Relaxed structures from a DFT study of Mn on In's site at the In core of the 90° Shockley partial in InP (F-43m)

They can include metastable forms and reference structures, such as a clean host or a free molecule. Learned potentials proposed many of the starting structures, and made any amorphous part.

The defect in the dipole's cell (In287MnP288, charge -2, net moment 4 μB), relaxed in r2SCAN:
576
Lattice="20.4103 -20.5032 0.021 22.9027 20.5032 -0.0398 0 0 16.707" pbc="T T T"
P 11.416 -10.659 0.026
P 18.672 -10.674 0.006
P 21.134 -7.262 0.002
P 28.3 -7.27 -0.003
In 8.958 -6.352 0.026
In 23.542 -6.399 -0.002
In 30.7 -6.433 0.015
P 30.773 -3.871 0
P 37.688 -3.924 -0.007
P 8.859 -3.801 0.027
P 16.473 -3.832 0.005
P 23.689 -3.838 -0.006
In 3.969 -2.979 0.011
In 18.915 -2.986 -0.001
In 1.121 0.427 0.01
In 8.199 0.388 0.041
P 36.877 2.938 -0.004
P 22.073 2.989 -0.014
In 17.373 3.896 -0.006
In 24.491 3.864 -0.016
In 39.288 3.853 -0.024
P 17.442 6.442 0
P 24.602 6.421 -0.009
P 31.884 6.364 0.034
In 19.831 7.282 -0.008
In 27.024 7.269 -0.003
In 34.307 7.261 -0.005
P 12.647 9.789 -0.02
P 19.841 9.834 -0.001
P 27.056 9.83 -0.007
In 15.041 10.626 0.024
In 22.237 10.695 -0.012
In 29.476 10.694 0.008
P 22.183 13.251 -0.017
P 29.443 13.254 -0.013
In 17.387 14.032 -0.009
In 24.588 14.107 -0.021
P 24.457 16.662 -0.037
In 19.634 17.498 -0.031
P 3.542 -0.441 0.072
In 31.874 3.782 0.101
P 15.004 13.173 0.074
In 14.527 0.583 0.203
In 33.174 -3.068 0.258
P 33.925 -0.615 0.871
In 12.055 0.565 1.523
P 36.001 -0.614 1.769
In 12.667 -6.228 2.038
P 12.706 -3.663 2.022
P 30.039 -0.492 1.997
In 25.379 0.444 1.992
In 40.852 0.447 2.05
P 11.428 3.029 2.015
In 6.763 3.888 2.035
In 13.787 3.935 2.046
In 9.068 7.274 2.029
P 17.623 -17.506 2.095
In 20.033 -16.649 2.099
P 19.912 -14.093 2.095
P 27.085 -14.065 2.066
In 15.027 -13.258 2.101
In 22.319 -13.242 2.092
P 15.033 -10.679 2.096
P 22.285 -10.684 2.088
P 29.449 -10.685 2.074
In 31.859 -9.899 2.083
In 17.459 -9.815 2.096
In 24.684 -9.822 2.087
In 10.217 -9.739 2.119
P 31.845 -7.361 2.085
P 17.511 -7.251 2.101
P 24.719 -7.267 2.084
P 10.234 -7.16 2.112
In 19.936 -6.401 2.092
In 27.119 -6.422 2.081
P 27.225 -3.864 2.072
P 5.221 -3.814 2.108
P 20.092 -3.841 2.098
In 36.516 -3.123 2.099
In 22.514 -2.968 2.079
In 29.621 -3.031 2.085
In 15.219 -2.926 2.065
P 15.903 -0.443 2.118
P 22.939 -0.427 2.059
In 4.798 0.425 2.136
In 18.267 0.42 2.105
P 4.396 2.974 2.073
P 18.509 2.98 2.079
P 25.71 2.992 2.06
In 35.544 3.721 2.084
In 28.168 3.824 2.068
In 20.898 3.852 2.08
P 35.508 6.322 2.07
P 21.006 6.411 2.082
P 28.246 6.394 2.079
P 13.84 6.473 2.077
In 30.68 7.249 2.127
In 16.244 7.261 2.089
In 23.406 7.28 2.081
P 16.245 9.807 2.108
P 23.437 9.84 2.08
P 30.709 9.829 2.095
In 18.634 10.664 2.088
In 25.848 10.7 2.08
P 18.583 13.217 2.088
P 25.811 13.26 2.071
In 20.969 14.088 2.074
In 28.23 14.131 2.081
P 20.836 16.643 2.057
In 23.224 17.512 2.051
P 22.847 20.059 2.051
In 34.227 -6.532 2.208
In 7.66 -2.935 2.181
P 33.035 2.881 2.236
P 7.242 -0.387 2.256
P 34.167 -3.998 2.376
In 32.362 0.399 2.632
P 12.366 -0.539 3.847
In 28.831 0.426 4.038
In 37.109 0.424 3.992
Mn 11.598 -2.878 4.093
P 26.442 -0.438 4.13
P 39.59 -0.437 4.078
P 14.93 2.978 4.118
P 7.883 3.096 4.144
In 39.286 3.841 4.137
In 10.275 3.925 4.114
P 10.259 6.473 4.12
P 24.435 16.65 4.144
In 19.641 17.528 4.137
P 21.229 -17.519 4.185
In 23.631 -16.664 4.185
P 16.276 -14.1 4.182
P 23.507 -14.108 4.18
In 25.904 -13.255 4.171
In 18.696 -13.243 4.181
P 11.421 -10.67 4.195
P 18.675 -10.683 4.178
P 25.854 -10.701 4.172
In 28.252 -9.874 4.166
In 21.088 -9.829 4.176
In 13.83 -9.744 4.173
P 21.137 -7.27 4.174
P 28.249 -7.331 4.17
P 13.851 -7.167 4.152
In 30.661 -6.586 4.179
In 23.541 -6.402 4.169
In 16.297 -6.35 4.182
In 9.026 -6.192 4.196
P 30.642 -4.065 4.156
P 37.704 -3.9 4.2
P 16.415 -3.79 4.189
P 23.683 -3.846 4.164
P 9.108 -3.61 4.205
In 3.941 -2.993 4.186
In 18.875 -2.965 4.176
In 26.088 -2.985 4.158
P 3.543 -0.448 4.177
P 19.355 -0.435 4.233
In 1.141 0.432 4.157
In 14.69 0.404 4.187
In 21.78 0.434 4.176
P 29.359 2.949 4.179
P 22.088 2.987 4.163
P 36.852 2.972 4.155
In 17.314 3.83 4.16
In 24.505 3.855 4.152
P 17.411 6.391 4.175
P 24.617 6.419 4.162
P 31.88 6.357 4.236
In 34.31 7.247 4.163
In 12.653 7.285 4.165
In 19.804 7.251 4.169
In 27.037 7.283 4.163
P 12.641 9.826 4.169
P 19.828 9.808 4.172
P 27.08 9.851 4.163
In 15.05 10.615 4.204
In 22.223 10.679 4.168
In 29.503 10.741 4.174
P 22.173 13.236 4.162
P 29.51 13.317 4.16
In 17.39 14.05 4.183
In 24.576 14.095 4.157
In 31.858 3.774 4.319
P 15.024 13.154 4.252
In 8.386 0.573 4.377
In 32.934 -3.111 4.455
P 32.251 -0.633 5.1
In 10.897 0.531 5.604
P 30.171 -0.63 5.952
P 36.132 -0.491 6.14
P 12.698 -3.673 6.179
In 29.582 -3.122 6.231
In 7.624 -2.944 6.226
In 40.835 0.434 6.163
In 25.353 0.459 6.246
P 11.44 3.005 6.168
In 20.888 3.838 6.247
In 13.817 3.853 6.217
In 28.135 3.857 6.242
P 13.835 6.413 6.235
In 9.069 7.271 6.219
In 23.404 7.266 6.249
P 25.801 13.243 6.244
In 20.97 14.096 6.248
In 28.217 14.109 6.238
P 20.836 16.654 6.23
In 23.225 17.524 6.232
P 22.864 20.074 6.206
P 17.603 -17.515 6.269
In 20.02 -16.661 6.272
P 19.902 -14.102 6.272
P 27.084 -14.07 6.273
In 22.312 -13.251 6.269
In 15.069 -13.215 6.27
P 22.276 -10.692 6.267
P 29.45 -10.684 6.258
P 15.049 -10.649 6.256
In 31.854 -9.877 6.283
In 17.474 -9.806 6.264
In 24.675 -9.831 6.258
In 10.22 -9.744 6.28
P 24.705 -7.277 6.261
P 31.844 -7.338 6.291
P 10.235 -7.164 6.272
P 17.524 -7.248 6.254
In 27.108 -6.45 6.261
In 19.946 -6.4 6.26
In 12.67 -6.237 6.259
P 27.188 -3.897 6.258
P 5.197 -3.844 6.268
P 20.098 -3.846 6.251
In 22.519 -2.977 6.254
In 36.502 -3.035 6.27
In 15.188 -2.919 6.294
P 7.003 -0.445 6.304
P 22.948 -0.438 6.26
In 4.641 0.42 6.296
In 18.105 0.425 6.304
P 4.385 2.98 6.259
P 18.485 2.973 6.253
P 25.692 3.004 6.251
In 35.635 3.846 6.279
In 6.762 3.88 6.255
P 21.001 6.4 6.255
P 28.236 6.418 6.259
P 35.555 6.409 6.255
In 16.23 7.243 6.265
In 30.669 7.274 6.301
P 16.241 9.793 6.29
P 23.433 9.827 6.253
P 30.704 9.847 6.268
In 18.633 10.65 6.261
In 25.845 10.684 6.25
P 18.591 13.202 6.261
In 34.236 -6.522 6.355
P 15.652 -0.38 6.409
P 33.217 2.941 6.416
P 34.186 -3.983 6.46
In 33.827 0.452 6.807
P 10.586 -0.442 8.008
In 11.293 -2.917 8.211
In 29.116 0.432 8.18
In 37.354 0.4 8.187
In 25.896 -13.205 8.345
P 25.872 -10.655 8.348
In 28.276 -9.823 8.343
P 13.888 -7.219 8.319
In 16.325 -6.385 8.348
P 37.688 -3.925 8.347
P 16.474 -3.833 8.333
P 23.689 -3.839 8.346
In 18.916 -2.986 8.346
In 26.096 -2.96 8.339
P 19.359 -0.452 8.341
P 26.627 -0.433 8.263
P 39.748 -0.45 8.291
In 21.76 0.439 8.327
P 36.877 2.938 8.349
P 7.936 2.973 8.32
P 22.073 2.989 8.34
P 29.393 2.977 8.308
P 15.001 3.106 8.331
In 10.3 3.875 8.261
In 17.375 3.897 8.344
In 24.49 3.864 8.338
In 39.289 3.854 8.329
P 10.257 6.428 8.296
P 24.601 6.421 8.344
In 12.655 7.245 8.322
In 19.832 7.282 8.345
In 34.307 7.261 8.347
P 12.647 9.788 8.334
P 27.055 9.83 8.345
In 22.237 10.695 8.342
P 22.183 13.252 8.338
P 29.443 13.254 8.337
In 17.388 14.032 8.344
In 24.589 14.107 8.333
P 24.457 16.663 8.32
In 19.634 17.498 8.323
P 21.221 -17.52 8.362
In 23.619 -16.661 8.363
P 16.278 -14.089 8.363
P 23.511 -14.1 8.358
In 18.698 -13.236 8.362
P 11.416 -10.659 8.374
P 18.672 -10.674 8.358
In 13.841 -9.784 8.351
In 21.087 -9.822 8.355
P 21.134 -7.262 8.354
P 28.3 -7.269 8.351
In 8.958 -6.354 8.361
In 23.542 -6.399 8.351
In 30.7 -6.432 8.369
P 30.774 -3.87 8.353
P 8.857 -3.803 8.357
In 3.969 -2.978 8.362
P 3.547 -0.439 8.422
In 1.125 0.428 8.364
In 8.201 0.392 8.373
P 17.442 6.442 8.353
P 31.884 6.364 8.387
In 27.023 7.269 8.35
P 19.842 9.834 8.352
In 15.041 10.626 8.377
In 29.476 10.694 8.357
P 15.004 13.173 8.428
In 14.547 0.589 8.539
In 31.873 3.781 8.454
In 33.175 -3.069 8.611
P 33.926 -0.614 9.224
In 12.056 0.584 9.805
P 36.001 -0.615 10.119
P 12.749 -3.713 10.277
P 30.038 -0.492 10.35
In 25.379 0.444 10.346
P 17.623 -17.506 10.449
P 19.912 -14.093 10.448
P 27.085 -14.065 10.418
In 22.319 -13.242 10.445
P 15.034 -10.681 10.446
P 22.284 -10.684 10.441
P 29.449 -10.686 10.426
In 31.858 -9.899 10.436
In 17.46 -9.819 10.448
In 24.684 -9.822 10.44
P 31.845 -7.362 10.439
P 24.719 -7.267 10.437
In 19.938 -6.402 10.444
In 27.119 -6.422 10.435
In 12.677 -6.288 10.38
P 27.224 -3.864 10.425
P 20.093 -3.842 10.447
In 22.516 -2.968 10.431
In 29.62 -3.031 10.438
In 15.273 -2.934 10.407
P 22.938 -0.427 10.412
In 40.852 0.447 10.403
P 4.396 2.975 10.426
P 11.427 3.032 10.361
P 18.507 2.98 10.433
P 25.71 2.992 10.414
In 35.544 3.72 10.437
In 28.167 3.824 10.422
In 6.762 3.889 10.382
In 13.787 3.936 10.397
In 20.898 3.852 10.434
P 35.507 6.322 10.422
P 21.006 6.411 10.435
P 28.245 6.394 10.432
P 13.84 6.472 10.431
In 9.069 7.273 10.377
In 16.245 7.261 10.442
In 23.407 7.281 10.435
P 23.438 9.841 10.433
P 30.707 9.828 10.447
In 18.634 10.664 10.442
In 25.85 10.702 10.433
P 18.583 13.216 10.442
P 25.814 13.263 10.425
In 20.969 14.088 10.428
In 28.234 14.133 10.429
P 20.837 16.643 10.412
In 23.225 17.512 10.406
P 22.848 20.059 10.404
In 20.034 -16.648 10.452
In 15.028 -13.26 10.454
In 10.218 -9.752 10.468
P 17.513 -7.253 10.45
P 10.232 -7.169 10.454
P 5.229 -3.811 10.461
In 36.515 -3.124 10.452
In 7.661 -2.915 10.485
P 15.903 -0.444 10.468
In 4.801 0.427 10.486
In 18.273 0.421 10.457
In 30.68 7.247 10.479
P 16.245 9.807 10.462
In 34.226 -6.533 10.562
P 7.253 -0.375 10.601
P 33.035 2.88 10.589
P 34.166 -3.999 10.731
In 32.361 0.398 10.985
P 12.317 -0.417 12.205
In 37.105 0.424 12.346
In 11.652 -2.886 12.442
P 39.586 -0.436 12.429
In 28.831 0.425 12.391
P 21.23 -17.519 12.538
In 23.632 -16.663 12.539
P 16.276 -14.1 12.536
P 23.508 -14.108 12.533
In 25.904 -13.255 12.525
In 18.695 -13.244 12.535
P 11.42 -10.673 12.549
P 18.675 -10.683 12.532
P 25.854 -10.702 12.526
In 28.252 -9.875 12.519
In 13.834 -9.76 12.527
In 21.088 -9.829 12.53
P 21.137 -7.271 12.528
P 28.249 -7.333 12.523
P 13.858 -7.178 12.507
In 30.661 -6.587 12.533
In 16.308 -6.361 12.537
In 23.541 -6.402 12.523
In 9.037 -6.23 12.548
P 30.641 -4.065 12.51
P 16.428 -3.799 12.544
P 23.682 -3.846 12.518
In 3.946 -2.989 12.54
In 18.892 -2.966 12.531
In 26.088 -2.985 12.512
P 3.546 -0.445 12.529
P 26.442 -0.439 12.483
In 1.142 0.432 12.51
In 14.713 0.394 12.545
In 21.783 0.435 12.53
P 29.359 2.948 12.532
P 14.923 2.97 12.471
P 22.087 2.988 12.517
P 36.851 2.972 12.508
P 7.878 3.099 12.495
In 17.311 3.827 12.513
In 39.286 3.841 12.491
In 10.27 3.93 12.46
In 24.506 3.856 12.506
P 17.409 6.388 12.529
P 24.618 6.421 12.516
P 10.257 6.475 12.47
In 19.803 7.249 12.523
In 34.31 7.243 12.517
In 12.654 7.285 12.518
In 27.038 7.284 12.517
P 12.641 9.826 12.523
P 19.828 9.807 12.526
P 27.082 9.853 12.516
In 22.223 10.679 12.522
In 29.506 10.74 12.527
P 22.174 13.237 12.516
P 29.512 13.32 12.513
In 17.39 14.05 12.536
In 24.578 14.097 12.511
P 24.441 16.651 12.498
In 19.639 17.528 12.49
P 37.702 -3.9 12.553
P 9.069 -3.627 12.553
P 19.355 -0.434 12.588
P 31.879 6.356 12.59
In 15.049 10.615 12.557
P 15.024 13.153 12.606
In 8.373 0.579 12.737
In 31.858 3.773 12.672
In 32.932 -3.111 12.809
P 32.249 -0.633 13.454
In 10.854 0.578 14.022
P 30.17 -0.631 14.305
P 36.129 -0.491 14.495
In 40.832 0.433 14.515
P 11.433 3.035 14.527
P 17.602 -17.515 14.622
In 20.02 -16.661 14.625
P 19.902 -14.102 14.626
P 27.084 -14.071 14.627
In 22.312 -13.252 14.623
In 15.069 -13.216 14.626
P 22.276 -10.692 14.621
P 29.45 -10.685 14.611
P 15.049 -10.65 14.615
In 31.853 -9.877 14.636
In 10.22 -9.755 14.638
In 17.475 -9.808 14.62
In 24.675 -9.831 14.611
P 17.525 -7.25 14.614
P 24.705 -7.277 14.614
P 31.843 -7.338 14.645
P 10.232 -7.171 14.636
In 27.108 -6.451 14.614
In 19.948 -6.401 14.615
In 12.675 -6.289 14.624
P 27.187 -3.898 14.611
P 5.207 -3.841 14.62
P 20.099 -3.846 14.61
P 12.737 -3.708 14.63
In 29.581 -3.123 14.584
In 22.521 -2.977 14.61
In 36.501 -3.035 14.623
In 7.626 -2.924 14.629
P 22.948 -0.438 14.613
In 25.354 0.459 14.599
P 4.385 2.98 14.614
P 18.483 2.975 14.607
P 25.692 3.004 14.604
In 20.888 3.838 14.601
In 35.634 3.845 14.633
In 6.762 3.879 14.614
In 13.823 3.852 14.576
In 28.135 3.857 14.595
P 13.835 6.412 14.589
P 21 6.401 14.609
P 28.235 6.418 14.613
P 35.555 6.408 14.61
In 16.23 7.243 14.619
In 9.069 7.27 14.573
In 23.404 7.267 14.602
P 16.241 9.793 14.643
P 23.435 9.828 14.606
P 30.703 9.846 14.623
In 18.633 10.65 14.614
In 25.847 10.686 14.605
P 18.591 13.202 14.614
P 25.804 13.245 14.597
In 20.97 14.096 14.601
In 28.222 14.11 14.597
P 20.836 16.654 14.582
In 23.225 17.524 14.584
P 22.863 20.075 14.558
In 34.235 -6.523 14.708
In 15.242 -2.915 14.66
P 7 -0.435 14.67
In 4.633 0.42 14.655
In 18.11 0.427 14.662
In 30.668 7.272 14.656
P 34.185 -3.983 14.814
P 15.653 -0.376 14.772
P 33.216 2.941 14.769
In 33.824 0.451 15.163
P 10.592 -0.438 16.398
In 29.117 0.432 16.534
In 37.352 0.399 16.542
P 26.628 -0.433 16.616
P 39.747 -0.45 16.644
In 10.296 3.881 16.632
P 21.22 -17.52 16.716
In 23.619 -16.661 16.719
P 16.278 -14.089 16.718
P 23.512 -14.1 16.711
In 18.698 -13.236 16.716
In 25.897 -13.206 16.7
P 25.872 -10.656 16.701
In 13.84 -9.781 16.711
In 21.087 -9.822 16.709
In 28.277 -9.824 16.697
P 13.886 -7.215 16.695
In 16.324 -6.383 16.706
In 26.096 -2.96 16.693
In 11.298 -2.912 16.666
P 19.361 -0.452 16.697
In 21.761 0.439 16.682
P 7.935 2.97 16.678
P 29.393 2.977 16.661
P 15 3.099 16.687
P 10.255 6.433 16.654
In 12.655 7.245 16.676
